DFT results

Crystal	System	Theory	Remark	Lowest-formation-energy charge state across the whole amorphous InGa3Zn2O8 band gap [e]
a-HfO2/a-InGa3Zn2O8 interface with a nearby oxygen vacancy	0.2 Å into the amorphous HfO2 from interface 1, at a site bonded to 2 Hf + 1 In	r2SCAN meta-GGA	one site in one model; shallow levels aren't counted; includes a wider rearrangement of the stack; a lower structure may be missing	2
a-Al2O3/a-InGa3Zn2O8 interface with a nearby oxygen vacancy	0.8 Å into the amorphous InGa3Zn2O8 from interface 2, at a site bonded to 1 Al + 2 Ga	TASK	one site in one model; shallow levels aren't counted; a lower structure may be missing	2